[r2SCAN] SrAg6Ge2 (No. 123): magnetic moment per atom = 0.0 μB per atom
[r2SCAN] Ti2Nb2C3 (R-3m): magnetic moment per atom = 0.0 μB per atom